{"formula": "Rb2LiRhH6", "sg": "P-3m1", "case": "(11-20) surface, 8.9 Å film", "xc": "HSE06", "γ_surf [J m⁻²]": 0.3}
{"formula": "CaBiO2Cl", "sg": "P21/m, no. 11", "case": "(010) facet, 6.1 Å film", "xc": "HSE06", "γ_surf [J m⁻²]": 0.6}
{"formula": "Hf5TiN6", "sg": "P-6m2, no. 187", "case": "tin dopant on a titanium site (Sn_{Ti}), 1 in 4", "xc": "r²SCAN", "unit-cell edge length a [Å]": 3.123, "c-axis length [Å]": 16.23, "average of the 6 shortest interatomic distances from the doping site [Å]": 2.255, "change in average atomic volume [%]": 1.213}
{"formula": "CoPdNi3", "sg": "R3m", "case": "(11-20) surface, 5.1 Å film", "xc": "PBEsol+DMFT", "maximum long-time d-shell magnetic moment in the paramagnetic phase [μB]": 1.649, "maximum short-time (τ = 0) d-shell moment [μB]": 1.898, "mass enhancement m*/m": 3.988}
{"formula": "K2SnSe3", "sg": "P-1", "case": "neutral K vacancy (6-fold site), 36-atom cell, from the pure elements", "xc": "r²SCAN", "ΔEf [eV]": 3.8}
{"formula": "FeCoNiAl", "sg": "F-43m, no. 216", "case": "iridium dopant on a cobalt site (Ir_{Co}), 1 in 8", "xc": "MGGAC", "density of states within about 0.4 eV of the Fermi energy [states/eV per atom]": 0.622, "spin polarization P close to the Fermi level [%]": -59.13, "net spin magnetic moment per cell [μB]": 42.66, "largest atomic spin magnetic moment [μB]": 3.216}
{"formula": "Na2Te3Mo3O16", "sg": "C2, no. 5", "case": "neutral missing oxygen atom (v_{O}) (site 8 of 8), 24-atom cell, from the pure elements", "xc": "r²SCAN", "ΔEf [eV]": 2.8}
{"formula": "Ga3Al3P2As4", "sg": "Pmm2, no. 25", "case": "germanium dopant on a gallium site (Ge_{Ga}) (next to 3 As and 1 P), 1 in 6", "xc": "vdW-DF-cx", "calculated widest gap in the density of states around EF [eV]": 0.872, "calculated energy separation between the highest filled and lowest empty states [eV]": 0.000}
{"formula": "SrHfCu4Al2", "sg": "P-6m2, no. 187", "case": "gold dopant on a copper site (Au_{Cu}) (7-fold site), 1 in 16", "xc": "r2SCAN-L", "density of states within about 0.4 eV of the Fermi energy [states/eV per atom]": 0.461}
{"formula": "fcc Co", "case": "substitutional silicon atom (Si_{Co}), 1 in 27", "xc": "HSE06", "remark": "doubtful", "net spin magnetic moment per cell [μB]": 46.85}
{"formula": "Pd2Ni3GeSi3", "sg": "Amm2, no. 38", "xc": "r²SCAN", "unit-cell edge length a [Å]": 3.581, "cell length b [Å]": 10.81, "c-axis length [Å]": 6.014, "crystal density [g cm⁻³]": 7.789, "average distance from each atom to its closest neighbor [Å]": 2.382, "mean Pd–neighbor distance (5 nearest neighbors) [Å]": 2.520}
{"formula": "CsMgBr3", "sg": "P63/mmc, no. 194", "case": "(10-10) facet, 13.1 Å film", "xc": "PBEsol", "γ_surf [J m⁻²]": 0.1}